Computed values

| crystal | space group | theory | result | observed |
|---|---|---|---|---|
| CsLiHfSe3 | Cmcm, no. 63 | r2SCAN+rVV10 | calculated density 5.78 g/cc; energy relative to competing phases -1 meV atom⁻¹; E_coh 4.44 eV atom⁻¹ | - |
| Li8Sr | I4/mmm, no. 139 | DFT-r2SCAN | calculated density 1.03 g/cc; energy relative to competing phases 46 meV atom⁻¹; E_coh 1.56 eV atom⁻¹; DOS at the Fermi level 0.55 per eV per atom | - |
| Ti5Au4 | P4/nmm, no. 129 | DFT-r2SCAN | calculated density 11.22 g/cc; E_coh 4.54 eV atom⁻¹; DOS at the Fermi level 0.654 per eV per atom | - |
| SnGeTe2 | R3m | r2SCAN+rVV10 | calculated density 6.28 g/cc; energy relative to competing phases 28 meV atom⁻¹; E_coh 3.28 eV atom⁻¹ | - |
| InTi2N2 | P4/nmm, no. 129 | DFT-r2SCAN | calculated density 6.06 g/cc; energy relative to competing phases 145 meV atom⁻¹; E_coh 5.68 eV atom⁻¹; DOS at the Fermi level 0.42 per eV per atom | - |
| Cu3Sn2Ta2O12 | Pn-3, no. 201 | r2SCAN+U | calculated density 7.51 g/cc | - |
| CaZrIr4Al3 | P4/mmm, no. 123 | DFT-r2SCAN | calculated density 10.51 g/cc; E_coh 6.03 eV atom⁻¹; DOS at the Fermi level 0.395 per eV per atom | - |
| CaB2O4 | P63 | DFT-r2SCAN | calculated density 3.34 g/cc; energy relative to competing phases 35 meV atom⁻¹; E_coh 6.56 eV atom⁻¹ | CaB2O4 (calciborite, Pccn): density = 2.88 g/cm³ (directly measured, natural mineral) |
| CsTh2I5 | P-1, no. 2 | r2SCAN+rVV10 | calculated density 6.06 g/cc; energy relative to competing phases 55 meV atom⁻¹; E_coh 3.92 eV atom⁻¹ | - |
| NaPtAsS2 | Cmc21, no. 36 | rev-vdW-DF2 | calculated density 5.71 g/cc | - |
| Ti3Sn2C2 | P-3m1, no. 164 | DFT-r2SCAN | calculated density 6.39 g/cc; E_coh 5.82 eV atom⁻¹; DOS at the Fermi level 0.20 per eV per atom | - |
| K4Ba8SbAs3O4 | P1 | r2SCAN+rVV10 | calculated density 4.70 g/cc; energy relative to competing phases 21 meV atom⁻¹; E_coh 3.97 eV atom⁻¹ | - |